Computed values

r2SCAN+rVV10 predicts that glassy Hf–Lu–O–N (31.1 at.% Hf, 8.8 at.% Lu, 30.1 at.% O and 30.1 at.% N) (remark: a learned potential made the glass) has a dens. of 10.02 g cm⁻³, a Young modulus of 154 GPa, an average cation coordination number of 5.76, an average bond length of 2.163 Å and an E_form of -2.70 eV per atom. r2SCAN+rVV10 gives glassy Zr–Ti–Pb–O (17.9 at.% Zr, 10.4 at.% Ti, 7.5 at.% Pb and 64.2 at.% O) (remark: a learned potential made the glass) a dens. of 5.848 g cm⁻³, a Young modulus of 98.0 GPa, an average cation coordination number of 6.05, an average bond length of 2.158 Å and an E_form of -3.19 eV per atom. r2SCAN+rVV10 predicts that glassy Si–B–Li–O (19 at.% Si, 15.6 at.% B, 2.6 at.% Li and 62.8 at.% O) (remark: a learned potential made the glass) has a dens. of 2.088 g cm⁻³, a Young modulus of 46.6 GPa, an average cation coordination number of 3.58, an average bond length of 1.557 Å and an E_form of -2.77 eV per atom. r2SCAN+rVV10 gives glassy Si–Al–O–N (33.5 at.% Si, 4.1 at.% Al, 40.5 at.% O and 21.8 at.% N) (remark: a learned potential made the glass) a dens. of 2.632 g cm⁻³, a Young modulus of 132 GPa, an average cation coordination number of 4.01, an average bond length of 1.689 Å and an E_form of -2.22 eV per atom. r2SCAN+rVV10 predicts that glassy AgGeSeS (atomic ratio Ag:Ge:Se:S = 5:17:50:28) (remark: a learned potential made the glass) has a dens. of 3.910 g cm⁻³, a Young modulus of 15.7 GPa, an average coordination number of 2.53, an average bond length of 2.353 Å and an E_form of -0.0701 eV per atom. r2SCAN+rVV10 gives glassy Zr–Ti–Bi–Al–O (16.9 at.% Zr, 10.7 at.% Ti, 5.2 at.% Bi, 1.7 at.% Al and 65.5 at.% O) (remark: a learned potential made the glass) a dens. of 5.487 g cm⁻³, a Young modulus of 113 GPa, an average cation coordination number of 5.97, an average bond length of 2.094 Å and an E_form of -3.22 eV per atom. r2SCAN+rVV10 gives glassy GeSeS (atomic ratio Ge:Se:S = 11:60:29) (remark: a learned potential made the glass) a dens. of 3.545 g cm⁻³, a Young modulus of 11.0 GPa, an average coordination number of 2.23, an average bond length of 2.292 Å and an E_form of -0.00632 eV per atom. r2SCAN+rVV10 predicts that amorphous Si9Sb60S31 (at.%) (remark: a learned potential made the glass) has a dens. of 4.749 g cm⁻³, a Young modulus of 25.2 GPa, an average coordination number of 2.85, an average bond length of 2.644 Å and an E_form of -0.138 eV per atom. r2SCAN+rVV10 predicts that glassy Si–Zr–Al–O–N (25.2 at.% Si, 9.2 at.% Zr, 5.6 at.% Al, 25.8 at.% O and 34.2 at.% N) (remark: a learned potential made the glass) has a dens. of 3.567 g cm⁻³, a Young modulus of 154 GPa, an average cation coordination number of 4.43, an average bond length of 1.859 Å and an E_form of -1.99 eV per atom. r²SCAN gives a-Ca7Mg2Y (remark: a learned potential made the glass) a dens. of 1.814 g cm⁻³, an average coordination number of 12.2, an average bond length of 3.770 Å and an E_form of 0.0588 eV per atom. r2SCAN+rVV10 predicts that amorphous Ga29Ge29In29Zn13 oxide (remark: a learned potential made the glass) has a dens. of 5.457 g cm⁻³, a Young modulus of 94.7 GPa, an average cation coordination number of 4.81, an average bond length of 1.966 Å and an E_form of -1.81 eV per atom. r2SCAN+rVV10 gives glassy Si–Ta–Hf–Zr–O (16 at.% Si, 7.7 at.% Ta, 6.7 at.% Hf, 1.6 at.% Zr and 67.9 at.% O) (remark: a learned potential made the glass) a dens. of 4.909 g cm⁻³, a Young modulus of 71.1 GPa, an average cation coordination number of 4.75, an average bond length of 1.844 Å and an E_form of -3.12 eV per atom.